Calculations on ordered Hg0.25Cd0.75Te (I-42m) with PBEsol yield a C33 of 52.66 GPa, a C44 of 19.89 GPa, a polycrystalline Poisson's ratio ν (Hill average) of 0.348, a longitudinal sound speed in the polycrystalline material of 3.086 km s⁻¹, a transverse elastic wave velocity in the polycrystal of 1.490 km s⁻¹ and a Debye temperature from elastic constants of 153.4 K.
Calculations on Sc2HfSnC (P4/mmm) with PBEsol yield a C33 of 303.8 GPa, a C44 of 78.58 GPa, a direction-averaged ωp of 3.641 eV, a bare in-plane plasma frequency ωp,ab of 3.603 eV, an ωp ∥ c of 3.718 eV and a product of resistivity and electron mean free path, averaged over directions of 15.80 10⁻¹⁶ Ω m².
With PBEsol, we obtain for Be2SrP2 (I4/mmm) a C33 of 129.1 GPa, a C44 of 29.45 GPa, a polycrystalline Poisson's ratio ν (Hill average) of 0.262, a longitudinal sound speed in the polycrystalline material of 6.206 km s⁻¹, a transverse elastic wave velocity in the polycrystal of 3.522 km s⁻¹ and a Debye temperature from elastic constants of 459.6 K.
With PBEsol, we obtain for PdTa2 (P4/nmm) a C33 of 296.2 GPa, a C44 of 92.19 GPa, a direction-averaged ωp of 5.040 eV, a bare in-plane plasma frequency ωp,ab of 5.517 eV, an ωp ∥ c of 3.916 eV and a product of resistivity and electron mean free path, averaged over directions of 9.167 10⁻¹⁶ Ω m².
With PBEsol, we obtain for Ga3AuMg3Ge2 (P-62m) a C33 of 132.7 GPa, a C44 of 22.36 GPa, a polycrystalline Poisson's ratio ν (Hill average) of 0.326, a longitudinal sound speed in the polycrystalline material of 4.139 km s⁻¹, a transverse elastic wave velocity in the polycrystal of 2.102 km s⁻¹ and a Debye temperature from elastic constants of 266.7 K.
With SOGGA, we obtain for ZnPdAu2 (P4/mmm) a C33 of 190.8 GPa, a C44 of 80.83 GPa, a polycrystalline Poisson's ratio ν (Hill average) of 0.400, a longitudinal sound speed in the polycrystalline material of 3.845 km s⁻¹, a transverse elastic wave velocity in the polycrystal of 1.569 km s⁻¹ and a Debye temperature from elastic constants of 213.3 K.
With HSE06, we obtain for NbTi5 (P6/mmm) a C33 of 309.5 GPa, a C44 of 64.81 GPa, a highest Γ-point phonon frequency of the simulation cell of 323.4 1/cm, a polycrystalline Poisson's ratio ν (Hill average) of 0.296, a longitudinal sound speed in the polycrystalline material of 6.425 km s⁻¹ and a transverse elastic wave velocity in the polycrystal of 3.460 km s⁻¹.
Calculations on Pd2Zr2Ca (I4/mmm) with HSE06 yield a C33 of 99.03 GPa, a C44 of 26.41 GPa, a polycrystalline Poisson's ratio ν (Hill average) of 0.345, a longitudinal sound speed in the polycrystalline material of 4.552 km s⁻¹, a transverse elastic wave velocity in the polycrystal of 2.216 km s⁻¹ and a Debye temperature from elastic constants of 259.9 K.
Calculations on Ga2Zn2Y (I4/mmm) with PBEsol yield a C33 of 135.9 GPa, a C44 of 51.14 GPa, a polycrystalline Poisson's ratio ν (Hill average) of 0.288, a longitudinal sound speed in the polycrystalline material of 4.593 km s⁻¹, a transverse elastic wave velocity in the polycrystal of 2.505 km s⁻¹ and a Debye temperature from elastic constants of 320.0 K.
With PBEsol, we obtain for Mg2Pd (P-3m1) a C33 of 133.0 GPa, a C44 of 27.03 GPa, a direction-averaged ωp of 7.242 eV, a bare in-plane plasma frequency ωp,ab of 7.318 eV, an ωp ∥ c of 7.089 eV and a product of resistivity and electron mean free path, averaged over directions of 9.571 10⁻¹⁶ Ω m².
Calculations on PtCa2LaBa (P4/mmm) with PBEsol yield a C33 of 87.69 GPa, a C44 of 15.34 GPa, a direction-averaged ωp of 2.599 eV, a bare in-plane plasma frequency ωp,ab of 2.497 eV, an ωp ∥ c of 2.794 eV and a product of resistivity and electron mean free path, averaged over directions of 26.82 10⁻¹⁶ Ω m².
Calculations on Ba2Au3 (R-3m) with HSE06 yield a C33 of 35.26 GPa, a C44 of 17.92 GPa, a polycrystalline Poisson's ratio ν (Hill average) of 0.317, a longitudinal sound speed in the polycrystalline material of 2.437 km s⁻¹, a transverse elastic wave velocity in the polycrystal of 1.262 km s⁻¹ and a Debye temperature from elastic constants of 131.5 K.
With PBEsol, we obtain for Ga2Ir2YMg (P-3m1) a C33 of 131.0 GPa, a C44 of 62.37 GPa, a direction-averaged ωp of 3.956 eV, a bare in-plane plasma frequency ωp,ab of 4.468 eV, an ωp ∥ c of 2.650 eV and a product of resistivity and electron mean free path, averaged over directions of 20.49 10⁻¹⁶ Ω m².
Calculations on LaCu4Ag2 (I4/mmm) with PBEsol yield a C33 of 175.3 GPa, a C44 of 20.43 GPa, a polycrystalline Poisson's ratio ν (Hill average) of 0.372, a longitudinal sound speed in the polycrystalline material of 4.046 km s⁻¹, a transverse elastic wave velocity in the polycrystal of 1.827 km s⁻¹ and a Debye temperature from elastic constants of 242.9 K.
Calculations on In4BAs3Sb2 (R3m) with PBEsol yield a C33 of 113.6 GPa, a C44 of 20.63 GPa, a polycrystalline Poisson's ratio ν (Hill average) of 0.350, an empirically predicted hardness HV of 2.648 GPa, a longitudinal sound speed in the polycrystalline material of 3.682 km s⁻¹ and a transverse elastic wave velocity in the polycrystal of 1.766 km s⁻¹.
With PBEsol, we obtain for AlVTa2N2 (P4/nmm) a C33 of 266.0 GPa, a C44 of 123.4 GPa, a polycrystalline Poisson's ratio ν (Hill average) of 0.267, a longitudinal sound speed in the polycrystalline material of 5.988 km s⁻¹, a transverse elastic wave velocity in the polycrystal of 3.376 km s⁻¹ and a Debye temperature from elastic constants of 492.4 K.
With HSE12s, we obtain for HfScN (P-6m2) a C33 of 255.9 GPa, a C44 of 55.67 GPa, a polycrystalline Poisson's ratio ν (Hill average) of 0.237, a longitudinal sound speed in the polycrystalline material of 5.530 km s⁻¹, a transverse elastic wave velocity in the polycrystal of 3.248 km s⁻¹ and a Debye temperature from elastic constants of 430.1 K.
Calculations on WRuP2 (P6_3/mmc) with PBEsol yield a C33 of 475.6 GPa, a C44 of 170.0 GPa, a polycrystalline Poisson's ratio ν (Hill average) of 0.320, a longitudinal sound speed in the polycrystalline material of 6.114 km s⁻¹, a transverse elastic wave velocity in the polycrystal of 3.146 km s⁻¹ and a Debye temperature from elastic constants of 434.6 K.
With PBEsol, we obtain for Mo3Ti3C4N2 (P4mm) a C33 of 680.4 GPa, a C44 of 149.4 GPa, a polycrystalline Poisson's ratio ν (Hill average) of 0.251, a longitudinal sound speed in the polycrystalline material of 8.951 km s⁻¹, a transverse elastic wave velocity in the polycrystal of 5.160 km s⁻¹ and a Debye temperature from elastic constants of 795.9 K.
With PBEsol, we obtain for Ti3TaC2N2 (P3m1) a C33 of 631.1 GPa, a C44 of 130.6 GPa, a polycrystalline Poisson's ratio ν (Hill average) of 0.244, a longitudinal sound speed in the polycrystalline material of 8.106 km s⁻¹, a transverse elastic wave velocity in the polycrystal of 4.716 km s⁻¹ and a Debye temperature from elastic constants of 714.3 K.
With rev-vdW-DF2, we obtain for Ga2Pt3Sr (P6/mmm) a C33 of 263.5 GPa, a C44 of 55.59 GPa, a polycrystalline Poisson's ratio ν (Hill average) of 0.291, a longitudinal sound speed in the polycrystalline material of 4.269 km s⁻¹, a transverse elastic wave velocity in the polycrystal of 2.319 km s⁻¹ and a Debye temperature from elastic constants of 290.2 K.
Calculations on Mo2TiS4Se2 (P-3m1) with rVV10 yield a C33 of 50.11 GPa, a C44 of 14.48 GPa and a polycrystalline Poisson's ratio ν (Hill average) of 0.240.
Calculations on Au4Ti (I4/mmm) with r²SCAN (remark: doubtful: it relaxed to a cell whose proportions differ from the given one's by over 8%) yield a C33 of 166.8 GPa, a C44 of 64.51 GPa, a polycrystalline Poisson's ratio ν (Hill average) of 0.414, a longitudinal sound speed in the polycrystalline material of 3.276 km s⁻¹, a transverse elastic wave velocity in the polycrystal of 1.252 km s⁻¹ and a Debye temperature from elastic constants of 159.8 K.
Calculations on HgLaSi (I4_1md) with PBEsol yield a C33 of 170.4 GPa, a C44 of 49.79 GPa, a polycrystalline Poisson's ratio ν (Hill average) of 0.254, a longitudinal sound speed in the polycrystalline material of 4.203 km s⁻¹, a transverse elastic wave velocity in the polycrystal of 2.414 km s⁻¹ and a Debye temperature from elastic constants of 276.6 K.